Calculations on an H atom (of a hydroxyl; nearest O at 1.016 and 1.47 Å; its O has Zn at 1.98 Å (which has 4 O), Ga at 2.08 Å (5 O), In at 2.21 Å (5 O)) at interstitial H (charge -1; as a hydroxyl; nearest metals Zn at 2.2 Å, Ga at 2.5 Å, Ga at 2.7 Å, In at 2.8 Å and Ga at 3.0 Å) in a-InGaZnO (In:Ga:Zn = 1:3:2) with r²SCAN (remark: such values missed their lab check, which had only other elements; a learned potential made the glass; it may ionize in a larger cell; metals trap two of the electrons, and in HSE06 such forms are almost never as stable as charge +1; includes a lasting rearrangement of the glass) yield a C_Q (e²qQ/h) of ²H of 0.156 MHz and an electric field gradient asymmetry parameter of 0.01. With r²SCAN, we obtain for an H atom (neighbours Zn at 1.65 Å (which has 4 O), Zn at 1.68 Å (3 O); nearest O at 2.53 and 2.75 Å) at an O vacancy holding one H (charge -1; as H on metal; the missing O was bonded to 4 Zn; nearest metals Zn at 1.3 Å, Zn at 1.7 Å, Zn at 1.7 Å, Zn at 2.8 Å and In at 3.3 Å) in amorphous In-Zn mixed oxide with a molar In-to-Zn ratio of 1:3 (remark: such values missed their lab check, which had only other elements; a learned potential made the glass; it may ionize in a larger cell; metals trap two of the electrons, and in HSE06 such forms are almost never as stable as charge +1; includes a lasting rearrangement of the glass) a C_Q (e²qQ/h) of ²H of 0.064 MHz and an electric field gradient asymmetry parameter of 0.43. With r²SCAN, we obtain for an H atom (neighbours Ga at 1.54 Å (which has 4 O); nearest O at 2.45 and 2.71 Å) at an O vacancy holding one H (charge -1; as H on metal; the missing O was bonded to 3 Ga; nearest metals Ga at 1.7 Å, Ga at 1.9 Å, Ga at 2.3 Å, Ga at 3.4 Å and Ga at 3.6 Å) in Ga2O3 with an amorphous structure (remark: such values missed their lab check, which had only other elements; a learned potential made the glass; metals trap two of the electrons, and in HSE06 such forms are almost never as stable as charge +1) a C_Q (e²qQ/h) of ²H of 0.075 MHz and an electric field gradient asymmetry parameter of 0.12. With LAK on r2SCAN geometries, we obtain for an H atom (neighbours Zn at 1.74 Å (which has 3 O), In at 1.77 Å (3 O); nearest O at 2.77 and 3.02 Å) at an O vacancy holding one H (charge +1; as H on metal; the missing O was bonded to 1 In, 1 Ga and 1 Zn; nearest metals In at 2.0 Å, Zn at 2.0 Å, Ga at 3.4 Å, In at 3.6 Å and Zn at 4.1 Å) in amorphous InGaZnO4 with a low mass density of 4.75 g cm⁻³ (remark: such values missed their lab check, which had only other elements; a learned potential made the glass) a C_Q (e²qQ/h) of ²H of 0.076 MHz and an electric field gradient asymmetry parameter of 0.20. With HSE06 on r2SCAN geometries, we obtain for an H atom (of a hydroxyl; nearest O at 0.982 and 1.91 Å; its O has In at 2.24 Å (which has 6 O), In at 2.31 Å (5 O), In at 2.33 Å (6 O)) at interstitial H (charge -1; as a hydroxyl; nearest metals In at 2.4 Å, In at 2.6 Å, In at 2.6 Å, Ga at 2.7 Å and In at 3.0 Å) in a-InGaZnO (In:Ga:Zn = 5:1:3) (remark: such values missed their lab check, which had only other elements; a learned potential made the glass; the structure isn't a minimum in HSE06; it may ionize in a larger cell; metals trap two of the electrons, and in HSE06 such forms are almost never as stable as charge +1) a C_Q (e²qQ/h) of ²H of 0.249 MHz and an electric field gradient asymmetry parameter of 0.02. Calculations on an H atom (neighbours Ga at 1.84 Å (which has 3 O), Ga at 1.87 Å (3 O), Zn at 2.01 Å (4 O); nearest O at 2.80 and 2.80 Å) at an O vacancy holding one H (charge +1; as H on metal; the missing O was bonded to 2 Ga and 1 Zn; nearest metals Zn at 1.9 Å, Ga at 1.9 Å, Ga at 1.9 Å, Ga at 3.2 Å and Ga at 3.4 Å) in a-InGaZnO (In:Ga:Zn = 1:1:4) with r²SCAN (remark: such values missed their lab check, which had only other elements; a learned potential made the glass) yield a C_Q (e²qQ/h) of ²H of -0.036 MHz and an electric field gradient asymmetry parameter of 0.79. Calculations on an H atom (neighbours In at 1.88 Å (which has 4 O), In at 2.08 Å (5 O); nearest O at 2.77 and 2.81 Å) at an O vacancy holding one H (charge +1; as H on metal; the missing O was bonded to 2 In and 1 Ga; nearest metals In at 2.0 Å, In at 2.1 Å, Ga at 3.0 Å, In at 3.3 Å and Zn at 3.3 Å) in a-InGaZnO (In:Ga:Zn = 1:2:1) with LAK on r2SCAN geometries (remark: such values missed their lab check, which had only other elements; a learned potential made the glass) yield a C_Q (e²qQ/h) of ²H of 0.062 MHz and an electric field gradient asymmetry parameter of 0.10. Calculations on an H atom (of a hydroxyl; nearest O at 0.976 and 2.06 Å; its O has Ga at 1.97 Å (which has 5 O), Ga at 2.03 Å (5 O)) at interstitial H (charge +1; as a hydroxyl; nearest metals Ga at 2.5 Å, Ga at 2.5 Å, Ga at 2.7 Å, Ga at 2.7 Å and Ga at 2.8 Å) in a-InGaZnO (In:Ga:Zn = 1:4:1) with LAK on r2SCAN geometries (remark: such values missed their lab check, which had only other elements; a learned potential made the glass) yield a C_Q (e²qQ/h) of ²H of 0.264 MHz and an electric field gradient asymmetry parameter of 0.04. Calculations on an H atom (neighbours Zn at 1.72 Å (which has 3 O), In at 1.77 Å (4 O); nearest O at 2.58 and 2.66 Å; H at 2.15 Å) at an O vacancy holding two H (charge 0; as two H on metals; the missing O was bonded to 2 In and 2 Zn; nearest metals Zn at 1.8 Å, In at 2.2 Å, In at 2.4 Å, Zn at 3.0 Å and Ga at 3.4 Å) in a-InGaZnO (In:Ga:Zn = 1:1:2) with r²SCAN (remark: such values missed their lab check, which had only other elements; a learned potential made the glass) yield a C_Q (e²qQ/h) of ²H of 0.084 MHz and an electric field gradient asymmetry parameter of 0.08. Calculations on an H atom (of a hydroxyl; nearest O at 0.982 and 1.78 Å; its O has Ga at 1.86 Å (which has 4 O), Ga at 1.96 Å (5 O)) at interstitial H (charge +1; as a hydroxyl; nearest metals Ga at 2.3 Å, Ga at 2.4 Å, Ga at 2.5 Å, Ga at 2.8 Å and Ga at 3.4 Å) in amorphous In-Ga oxide (In:Ga = 1:5) with r²SCAN (remark: such values missed their lab check, which had only other elements; a learned potential made the glass; includes a lasting rearrangement of the glass) yield a C_Q (e²qQ/h) of ²H of 0.237 MHz and an electric field gradient asymmetry parameter of 0.16. Calculations on an H atom (neighbours Zn at 1.69 Å (which has 3 O), Zn at 1.70 Å (3 O); nearest O at 2.54 and 2.56 Å) at interstitial H (charge -1; as H on metal; nearest metals Zn at 1.7 Å, Zn at 1.7 Å, Ga at 2.6 Å, Zn at 2.7 Å and Ga at 3.0 Å) in a-InGaZnO (In:Ga:Zn = 1:3:6) with HSE06 on r2SCAN geometries (remark: such values missed their lab check, which had only other elements; a learned potential made the glass; usually not the lowest form at this charge) yield a C_Q (e²qQ/h) of ²H of 0.054 MHz and an electric field gradient asymmetry parameter of 0.51. Calculations on an H atom (of a hydroxyl; nearest O at 0.967 and 2.35 Å; its O has Ga at 2.00 Å (which has 3 O), Ga at 2.03 Å (5 O)) at interstitial H (charge -1; as a hydroxyl; nearest metals Ga at 2.5 Å, Ga at 2.5 Å, Zn at 2.6 Å, Zn at 2.7 Å and Ga at 3.1 Å) in amorphous Ga-Zn oxide (Ga:Zn = 2:1) with r²SCAN (remark: such values missed their lab check, which had only other elements; a learned potential made the glass; metals trap two of the electrons, and in HSE06 such forms are almost never as stable as charge +1; includes a lasting rearrangement of the glass) yield a C_Q (e²qQ/h) of ²H of 0.296 MHz and an electric field gradient asymmetry parameter of 0.04. Calculations on an H atom (neighbours In at 1.85 Å (which has 4 O), In at 1.97 Å (3 O); nearest O at 2.43 and 2.56 Å) at an O vacancy holding one H (charge -1; as H on metal; the missing O was bonded to 3 In; nearest metals In at 1.5 Å, In at 2.1 Å, In at 2.4 Å, Zn at 2.4 Å and In at 3.6 Å) in amorphous In-Zn oxide (In:Zn = 2:1) with LAK on r2SCAN geometries (remark: such values missed their lab check, which had only other elements; a learned potential made the glass; it may ionize in a larger cell; metals trap two of the electrons, and in HSE06 such forms are almost never as stable as charge +1; includes a lasting rearrangement of the glass) yield a C_Q (e²qQ/h) of ²H of 0.054 MHz and an electric field gradient asymmetry parameter of 0.30. Calculations on an H atom (neighbours In at 1.86 Å (which has 4 O), In at 1.99 Å (4 O); nearest O at 2.67 and 2.69 Å) at an O vacancy holding one H (charge +1; as H on metal; the missing O was bonded to 4 In; nearest metals In at 1.9 Å, In at 2.2 Å, In at 2.5 Å, Zn at 2.9 Å and In at 2.9 Å) in amorphous In-Zn mixed oxide with a molar In-to-Zn ratio of 1:2 with r²SCAN (remark: such values missed their lab check, which had only other elements; a learned potential made the glass) yield a C_Q (e²qQ/h) of ²H of 0.050 MHz and an electric field gradient asymmetry parameter of 0.30. Calculations on an H atom (neighbours Zn at 1.63 Å (which has 3 O), Zn at 1.82 Å (4 O); nearest O at 2.62 and 2.63 Å) at interstitial H (charge -1; as H on metal; nearest metals Zn at 1.6 Å, Zn at 1.8 Å, In at 2.6 Å, In at 2.8 Å and Zn at 3.2 Å) in amorphous In-Zn mixed oxide with a molar In-to-Zn ratio of 1:1 with r²SCAN (remark: such values missed their lab check, which had only other elements; a learned potential made the glass; usually not the lowest form at this charge; includes a lasting rearrangement of the glass) yield a C_Q (e²qQ/h) of ²H of 0.047 MHz and an electric field gradient asymmetry parameter of 0.61. Calculations on an H atom (of a hydroxyl; nearest O at 0.987 and 1.73 Å; its O has In at 2.12 Å (which has 6 O), In at 2.20 Å (5 O), Zn at 2.27 Å (5 O)) at interstitial H (charge -1; as a hydroxyl; nearest metals Zn at 2.6 Å, In at 2.7 Å, In at 2.7 Å, In at 2.8 Å and Zn at 3.0 Å) in amorphous In-Ga-Zn oxide (In:Ga:Zn = 2:1:2) with HSE06 on r2SCAN geometries (remark: such values missed their lab check, which had only other elements; a learned potential made the glass; metals trap two of the electrons, and in HSE06 such forms are almost never as stable as charge +1; includes a lasting rearrangement of the glass) yield a C_Q (e²qQ/h) of ²H of 0.223 MHz and an electric field gradient asymmetry parameter of 0.05. Calculations on an H atom (of a hydroxyl; nearest O at 0.975 and 2.06 Å; its O has Zn at 2.12 Å (which has 4 O), In at 2.22 Å (6 O), In at 2.23 Å (5 O)) at interstitial H (charge +1; as a hydroxyl; nearest metals In at 2.5 Å, Zn at 2.6 Å, In at 2.8 Å, In at 2.8 Å and Zn at 2.8 Å) in a-InGaZnO (In:Ga:Zn = 3:1:1) with LAK on r2SCAN geometries (remark: such values missed their lab check, which had only other elements; a learned potential made the glass; includes a lasting rearrangement of the glass) yield a C_Q (e²qQ/h) of ²H of 0.270 MHz and an electric field gradient asymmetry parameter of 0.03. Calculations on an H atom (neighbours Ga at 1.62 Å (which has 4 O), In at 2.17 Å (5 O); nearest O at 2.40 and 2.44 Å) at an O vacancy holding two H (charge 0; as two H on metals; the missing O was bonded to 3 In and 1 Ga; nearest metals In at 2.2 Å, In at 2.2 Å, In at 2.2 Å, Ga at 2.3 Å and In at 3.1 Å) in a-InGaZnO (In:Ga:Zn = 4:1:1) with HSE06 on r2SCAN geometries (remark: such values missed their lab check, which had only other elements; a learned potential made the glass) yield a C_Q (e²qQ/h) of ²H of 0.079 MHz and an electric field gradient asymmetry parameter of 0.03. With LAK on r2SCAN geometries, we obtain for an H atom (neighbours In at 1.91 Å (which has 5 O), In at 2.16 Å (4 O); nearest O at 2.82 and 2.97 Å) at an O vacancy holding one H (charge +1; as H on metal; the missing O was bonded to 3 In; nearest metals In at 2.1 Å, In at 2.3 Å, In at 2.5 Å, In at 3.1 Å and In at 3.2 Å) in amorphous In-Zn mixed oxide with a molar In-to-Zn ratio of 5:1 (remark: such values missed their lab check, which had only other elements; a learned potential made the glass) a C_Q (e²qQ/h) of ²H of 0.050 MHz and an electric field gradient asymmetry parameter of 0.14. Calculations on an H atom (of a hydroxyl; nearest O at 0.978 and 1.88 Å; its O has Ga at 1.91 Å (which has 5 O), Ga at 1.95 Å (5 O)) at interstitial H (charge +1; as a hydroxyl; nearest metals Ga at 2.4 Å, In at 2.5 Å, Ga at 2.5 Å, In at 2.6 Å and In at 3.3 Å) in amorphous In-Ga mixed oxide with a molar In-to-Ga ratio of 3:1 with LAK on r2SCAN geometries (remark: such values missed their lab check, which had only other elements; a learned potential made the glass) yield a C_Q (e²qQ/h) of ²H of 0.243 MHz and an electric field gradient asymmetry parameter of 0.10. Calculations on an H atom (of a hydroxyl; nearest O at 0.992 and 1.69 Å; its O has In at 2.12 Å (which has 6 O), In at 2.12 Å (5 O)) at interstitial H (charge -1; as a hydroxyl; nearest metals In at 2.6 Å, In at 2.6 Å, In at 2.6 Å, In at 2.7 Å and In at 3.4 Å) in amorphous In-Ga-Zn oxide (In:Ga:Zn = 10:1:1) with r²SCAN (remark: such values missed their lab check, which had only other elements; a learned potential made the glass; it may ionize in a larger cell; metals trap two of the electrons, and in HSE06 such forms are almost never as stable as charge +1) yield a C_Q (e²qQ/h) of ²H of 0.210 MHz and an electric field gradient asymmetry parameter of 0.10. With LAK on r2SCAN geometries, we obtain for an H atom (of a hydroxyl; nearest O at 1.044 and 1.41 Å; its O has Ga at 1.84 Å (which has 4 O), Ga at 1.89 Å (5 O)) at interstitial H (charge +1; as a hydroxyl; nearest metals Ga at 2.3 Å, Ga at 2.4 Å, Zn at 2.4 Å, Ga at 2.7 Å and Ga at 2.8 Å) in amorphous Ga-Zn mixed oxide with a molar Ga-to-Zn ratio of 5:1 (remark: such values missed their lab check, which had only other elements; a learned potential made the glass) a C_Q (e²qQ/h) of ²H of 0.105 MHz and an electric field gradient asymmetry parameter of 0.13. With HSE06 on r2SCAN geometries, we obtain for an H atom (neighbours In at 1.84 Å (which has 6 O), In at 1.97 Å (5 O), In at 2.18 Å (5 O); nearest O at 2.38 and 2.40 Å) at an O vacancy holding two H (charge 0; as two H on metals; the missing O was bonded to 4 In; nearest metals In at 2.0 Å, In at 2.2 Å, In at 2.3 Å, In at 2.6 Å and In at 3.7 Å) in In2O3 with an amorphous structure (remark: such values missed their lab check, which had only other elements; a learned potential made the glass) a C_Q (e²qQ/h) of ²H of 0.048 MHz and an electric field gradient asymmetry parameter of 0.86. With HSE06 on r2SCAN geometries, we obtain for an H atom (of a hydroxyl; nearest O at 0.974 and 1.91 Å; its O has Ga at 1.97 Å (which has 5 O), Zn at 2.04 Å (5 O)) at interstitial H (charge -1; as a hydroxyl; nearest metals Ga at 2.4 Å, Zn at 2.4 Å, Ga at 2.7 Å, Ga at 2.8 Å and Ga at 2.8 Å) in amorphous Ga-Zn oxide (Ga:Zn = 1:1) (remark: such values missed their lab check, which had only other elements; a learned potential made the glass; metals trap two of the electrons, and in HSE06 such forms are almost never as stable as charge +1; includes a lasting rearrangement of the glass) a C_Q (e²qQ/h) of ²H of 0.261 MHz and an electric field gradient asymmetry parameter of 0.10.